DFT-HSE06 gives rhombohedral CdGa4Sb4Se [R3m, no. 160] (-0.8% biaxial strain in the (0001) plane) a volume of 28.6 Å³ per atom. r2SCAN+rVV10 gives tetragonal AgHgPS4 [I-4, no. 82] a volume of 23.8 Å³ per atom. PET-OMat-S (machine-learned potential) gives rhombohedral Sc2TeS [R3m, no. 160] (+1% biaxial strain in the (10-10) plane) a volume of 21.6 Å³ per atom. DFT (LDA) gives orthorhombic CdZn2STe2 [C222, no. 21] a volume of 23.6 Å³ per atom.